Task: estimate the r2SCAN-D4//ωB97X-D3(BJ) result for the reactant complex of the gas-phase ligand exchange NiCl2 + SiH(CH3)3 → NiHCl + SiCl(CH3)3 (triplet) (remark: not checked against measurements).
Answer: enthalpy at 298 K relative to the separated reactants -65.4 kJ/mol

Q: What does PBE0-D3(BJ)/SMD//B3LYP-D4 give for the SiF₃-N(SiH₃)₂ + H₃O⁺ acid hydrolysis reaction in water (Si–N cleavage, silicon nitride cluster model) (microsolvated by 6 extra waters, 1 mol/L etchant, associative route) (remark: this method missed its lab check; probably too high, as the hydronium must stay beside the bond; ωB97M-V's Si-N barriers are far below those from measured etch rates)?
A: The Gibbs energy barrier at 25 °C (largest rise from the reactants or any minimum reached first) is 42.6 kJ/mol and the log10 of the Eyring rate per bond in s⁻¹ (25 °C, 1 mol/L of etchant) is 5.3.

Q: What does optB88-vdW//rev-vdW-DF2 give for CH3 adsorbed on Si-terminated NbSi2(10-12) precovered with 3.9 Cl per nm² (1.53 nm² cell) (remark: the same calculation in rev-vdW-DF2 missed its lab check on clean surfaces)?
A: The adsorption energy (negative if bound) is -2.53 eV and the change in adsorption energy from the clean surface (positive if weaker) is -0.04 eV.

Task: estimate the GGA-PBEsol result for Cl diffusion in bulk fcc Cu (remark: the same calculation in r2SCAN missed its lab check).
Answer: energy of the substitutional Cl above the most stable state of Cl there 0.00 eV and energy of the pair of substitutional Cl and a vacancy on Cu sites above the most stable state of Cl there 0.47 eV

Task: estimate the ωB97M-V//ωB97X-D3(BJ) result for the gas-phase dissociation TeCl(OtBu)⁺ → TeCl⁺ + OtBu (remark: not checked against measurements).
Answer: dissociation energy at 0 K 3.06 eV

Task: estimate the collision-limit rate theory on PBE0-D3(BJ)//ωB97X-D3(BJ) result for the protolytic elimination of HCl from RhCl₂I + HI to form RhClI₂ in the gas phase (remark: the same calculation in ωB97M-V missed its lab check on rates; no saddle was found, and the real rate may be far lower; a ground state's spin is unsure; needs a change of spin, so may be far slower).
Answer: log10 of an upper bound on the rate constant in cm³ molecule⁻¹ s⁻¹ (100 °C, singlet path, high-pressure limit) -9.6, log10 of an upper bound on the rate constant in cm³ molecule⁻¹ s⁻¹ (200 °C, singlet path, high-pressure limit) -9.6, log10 of an upper bound on the rate constant in cm³ molecule⁻¹ s⁻¹ (300 °C, singlet path, high-pressure limit) -9.5 and log10 of an upper bound on the rate constant in cm³ molecule⁻¹ s⁻¹ (400 °C, singlet path, high-pressure limit) -9.5

Task: estimate the RPBE//r2SCAN+rVV10 result for the reaction O-H* + Co(EtCp)2 → O-Co(EtCp)* + EtCpH (first ligand exchange) on α-cristobalite SiO2(101) with 4.9 single silanols per nm² (1.63 nm² cell) (remark: not checked against measurements).
Answer: adsorption energy before reaction (negative if bound) 0.23 eV and reaction energy (from the separated reactants to the adsorbed products, before desorption) 1.36 eV

Task: estimate the r²SCAN result for K on Al's site in NbAl3 in I4/mmm (the lowest of the inequivalent sites, rich limits set by the pure elements or spontaneous vacancies, ignoring other compounds) (remark: not checked against measurements).
Answer: solution energy (Nb-rich, K from bulk K) 5.02 eV and solution energy (Al-rich, K from bulk K) 5.66 eV

Task: estimate the ωB97M-V/SMD//B3LYP-D4 with 12 explicit outer waters result for the aqueous equilibrium [Co(H2PO4)(H2O)5]²⁺ + H2PO4⁻ ⇌ [Co(H2PO4)2(H2O)4]⁺ + H2O (ligand, in any protonation state: phosphate) (remark: this method missed its lab check; the method's mean absolute error on like measurements is 2.5 log units; a structure keeps a stray imaginary mode).
Answer: log10 of the binding constant at 25 °C 3.0 and standard Gibbs energy of reaction at 25 °C -17.4 kJ/mol

Q: What does HSE06 ΔSCF give for an N atom (bonded to 3 Si at 1.72 to 1.79 Å; 4.8 Å from the defect's centre; 5.3 Å into the amorphous Si3N4 from the interface at the N face (000-1) of GaN) at an N vacancy (charge +1; 5.1 Å into the amorphous Si3N4 from the interface at the Ga face (0001) of GaN) in a stack of Si₃N₄ on the polar planes of GaN (remark: atoms' shifts narrowly missed their lab check; one small model of the interface; includes a wider rearrangement of the stack; atoms move off their sites; a lower structure may be missing; includes this model's interface dipole)?
A: The core-level N 1s binding-energy shift (relative to the mean line inside the GaN without the defect) is 0.22 eV.

Task: estimate the r2SCAN+rVV10 on r2SCAN geometries result for rhodium interstitial in amorphous La₂Si₂O₇ (in charge state +1, EF = (E_VBM + E_CBM)/2, averaged over the most favourable site per cell) (remark: not checked against measurements; a learned potential made the glass; the glass settled further in some cells).
Answer: solution energy (against bulk Rh) 1.79 eV and solution energy (against a free Rh atom) -4.00 eV

Task: estimate the HSE result for a Ru substitutional on Al (Ru_Al) in monoclinic Al7 B1 N8 in Cm (ordered alloy, Wyckoff position 4b, coordinated by 4 N at an average distance of 1.90 Å).
Answer: zero phonon line (electron capture at charge +1) 2.75 eV, relaxation energy (electron capture at charge +1) 0.90 eV, mean phonon energy (electron capture at charge +1) 82 meV, lower bound on the Huang Rhys factor (electron capture at charge +1) 11.0, classical barrier to nonradiative capture (electron capture at charge +1) 0.95 eV and emission peak if radiative (electron capture at charge +1) 1.85 eV

Task: estimate the RPBE at r2SCAN's lattice result for a pair made of interstitial O and a Ti substitutional on Hf (Oᵢ–Ti_Hf) in polar orthorhombic HfO₂ in Pca2₁ (charge +2, at a 3-fold site of O, C1 symmetry, local vibrational mode: the highest of 2, mainly a stretch of O-O) (remark: its lab check passed, but had no case like this).
Answer: harmonic wavenumber 890 cm-1

Q: What does rev-vdW-DF2//r2SCAN+rVV10 give for CO on NH₂/H-terminated GaN(101̄0), one NH₂ per top Ga and one H per top N (adsorbed without dissociation, 1.01/nm²) (remark: not checked against measurements; at best metastable, as a reacted form is lower in r2SCAN+rVV10)?
A: The adsorption energy (negative if bound) is -0.16 eV.

Q: What does r²SCAN give for an O atom (bonded to 3 In and 1 Zn; 3.48 Å from the defect) at an O vacancy with one H 2.3 Å away (charge -1; as H on metal; the missing O was bonded to 2 In and 1 Ga; the metals nearest to the vacant site are Ga at 1.4 Å, In at 1.8 Å, In at 2.2 Å, Ga at 3.3 Å and Zn at 3.5 Å) in InGaZnO₄ quenched into the amorphous state at 3 K ps⁻¹ (remark: not checked against measurements; a learned potential made the glass; metals trap two of the electrons, and in HSE06 such forms are almost never as stable as charge +1; without the cell's charged background, about 0.2 eV higher per unit of positive charge; with the core hole its sign may differ)?
A: The initial-state O 1s binding-energy shift (relative to its element's mean in the defect-free film) is 0.03 eV and the initial-state O 1s binding-energy shift (relative to the same atom without the defect) is -0.12 eV.

Q: What does r2SCAN+rVV10//rev-vdW-DF2 give for BF_ads on iridium (100) (remark: the same calculation in rev-vdW-DF2 missed its lab check)?
A: The formation energy (against BH3(g), HF(g) and H2(g)) is -3.91 eV.